## MgZnSe₂ (magnesium zinc selenide) (P-4m2), substitutional Gd impurity at the Mg site, an ordered alloy
r²SCAN+rVV10 with HSE06 band edges results
remark: this method missed its lab check
highest thermodynamically stable charge state: 1 e
lowest stable net charge: 0.00 e

## diamond cubic Si (Fd-3m), Sb on Si's site next to interstitial Si, net spin 0 μB at charge +1 and 1 μB at charge 0, in a metastable form at charge +1
DD-r²SCAN results
remark: it has rearranged away from the named sites; such values missed their lab check
vertical transition energy for radiative electron capture, initial charge state +1: 0.98 eV
vertical absorption energy for exciting an electron from the defect at charge 0 to the conduction band: 1.06 eV
vertical PL energy, valence band hole captured by the defect at q = 0: 0.09 eV
vertical optical transition energy for hole ionization at q = +1: 0.17 eV

## Y₂O₃ in the amorphous state, reaction Y-O + H2 → Y-H + H-O of one molecule with one Y-O bond, at one 2.49 Å bond picked as typical, with the attacked Y bonded to 5 O, and the leaving O to 4 Y at angles of 102°, 114° and 115° to the bond, in the product
r²SCAN+rVV10 results
remark: a learned potential made the glass; other bonds change too; the molecule falls apart with no barrier
Y–O distance for the scissile bond (attacked to departing atom): 3.91 Å
distance of the molecule's attacking hydrogen atom from the attacked yttrium atom: 2.45 Å
internuclear distance r between the attacking and transferred H atoms of the molecule: 3.34 Å
O···H distance (leaving atom to transferred atom): 0.98 Å

## amorphous In-Ga oxide (In:Ga = 1:1), Ga atom (bonded to 4 O at 1.79 to 1.88 Å), defect-free, quenched sample 8
LAK on r²SCAN geometries results
remark: such values missed their lab check; a learned potential made the glass
⁷¹Ga quadrupole coupling C_Q (eQV_zz/h): -18.9 MHz

## non-crystalline In–Ga–Zn oxide with [In]:[Ga]:[Zn] = 2:1:3, In atom (neighbours O at 2.15, 2.17, 2.23, 2.24 and 2.26 Å; H at 1.74 Å; nearest metal Zn at 3.00 Å; 1.74 Å from the defect) at an O vacancy holding one H (charge -1; as H on metal; the missing O was bonded to 1 In, 1 Ga and 1 Zn; nearest metals Zn at 1.7 Å, Ga at 1.7 Å, In at 2.3 Å, In at 2.8 Å and Zn at 3.2 Å)
HSE06 ΔSCF on r²SCAN geometries results
remark: not checked against measurements; a learned potential made the glass; it may ionize in a larger cell; metals trap two of the electrons, and in HSE06 such forms are almost never as stable as charge +1; without the cell's charged background, about 0.2 eV higher per unit of positive charge
core-electron binding energy shift ΔCEBE of In 3d from the In mean in the defect-free film: -0.96 eV

## Re (P63/mmc), Pt on Re's site at the I2 stacking fault on (0001)
r²SCAN results
remark: this method missed its lab check
change in fault energy per 1% of sites, estimated for a dilute random solid solution: 22.1 mJ/m²

## α-Al2O3 (R-3c), Zr on Al's site, net spin 0 μB at charge +1 and 1 μB at charge 0
HISS results
mass-weighted displacement ΔQ between charge states +1 and 0: 1.12 amu^½ Å
maximum atomic displacement between charge states +1 and 0: 0.10 Å

## 6-atom zinc nucleus on the clean RuAl(110) surface, unreacted with the surface
r²SCAN+rVV10 results
remark: this method missed its lab check; a larger cell may hold a lower, longer shape; the slab's magnetism may be an artefact
energy change on going from the flat-lying to the heaped or upright form: 1.95 eV

## argutite (GeO₂), substitutional W impurity at the Ge site, charge +2, no free-carrier scattering, 1e20 defects/cm³, averaged over directions
PBEsol (partly with r²SCAN force constants) + T-matrix and Boltzmann transport results
remark: the same calculation in r2SCAN missed its lab check on dopants that give free carriers; the defect's scattering is probably a little low; rough, as a distortion around the defect is nearly unstable
κL (300 K, boundary MFP 20 nm): 11.4 W/m-K
κL (300 K, boundary MFP 100 nm): 18.2 W/m-K
κL (300 K, boundary MFP 1000 nm): 25.7 W/m-K

## gas-phase protolysis Ir(MeCp)(chd) + HBr → Ir(chd)Br + MeCpH, MeCpH: 1-methylcyclopentadiene, chd: 1,3-cyclohexadiene
PW6B95-D3(BJ)//ωB97X-D3(BJ) results
remark: the same calculation in ωB97M-V missed its lab check on transition metals' reaction enthalpies
ΔrH(298 K): 85.7 kJ mol⁻¹

## gas-phase reaction GaMe2(SiCl3) → GaMe2 + SiCl3
a collision-limit estimate on r²SCAN-D4//PBE0-D3(BJ) results
remark: not checked against measurements
upper bound on log10(k∞/s⁻¹) at 200 °C: -12.2
upper bound on log10(k∞/s⁻¹) at 300 °C: -6.7
upper bound on log10(k∞/s⁻¹) at 400 °C: -2.9

## Ni2Al3 (P-3m1), La on Al's site, the lowest of the inequivalent sites
PBEsol on r²SCAN geometries results
remark: not checked against measurements
solution energy of La relative to bulk La and bulk Al: 2.45 eV

## non-polar Pbcn phase of HfO₂ with 3.12% of the cations replaced by Be and 1.56% of the O sites vacant for charge compensation, clamped to the polar phase's (001) plane at 0% biaxial strain, in its own lowest orientation, one quasi-random Hf31BeO63 cell
r²SCAN+rVV10 results
cell volume divided by the number of cation sites: 36.71 Å³
σ∥ (mean in-plane stress, tensile positive): 5.0 GPa

## low-cristobalite SiO₂(101) carrying 4.9 single silanol (≡Si–OH) sites per nm², etch step (*O)SiCl3 + HCl(g) → *OH + SiCl4(g) (HCl breaking the last Si-O back bond; once the site has reacted with 2 HCl), 1.63 nm² cell
r²SCAN+rVV10 results
outward surface dipole change per cell from before to after the step, with any gas-phase product removed: 0.03 e Å

## B-Nb₂O₅ (C2/c), substitutional Ba impurity at the Nb site
r²SCAN with HSE06 band edges results
ZPL (e⁻ capture at q = 0): 2.26 eV
structural relaxation energy after a defect of charge 0 captures an electron: 1.12 eV
⟨ħω⟩ (e⁻ capture, initial q = 0): 81 meV
lower bound to the Huang-Rhys S factor for electron capture at a centre in charge state 0: 13.9
classical barrier for nonradiative electron capture in the 0 charge state: 0.29 eV
PL FWHM (300 K, electron capture, initial charge 0): 0.74 eV

## Nb₄N₃ (niobium nitride) (I4/mmm), interstitial O diffusion, at rest O takes a site of N and pushes that atom out, in the fastest direction, within the (001) plane, under 1 bar of O2, as if the solution stayed dilute and no compound formed
r²SCAN + harmonic transition-state theory results
remark: not checked against measurements; the lowest interstitial has a host atom off its site, which may take a high barrier to reach; in the undisturbed crystal it would dissolve less, bind to vacancies more strongly and perhaps move faster; one saddle of the network is mostly a move of host atoms, with an assumed prefactor; a lower path may have been missed; reaching this path from the most stable site may cost more; beyond the dilute limit, so only a formal value
log10 permeability in atoms/(m·s) at 100 °C: 8.5
log10 permeability in atoms/(m·s) at 400 °C: 12.8
log10 permeability in atoms/(m·s) at 800 °C: 14.8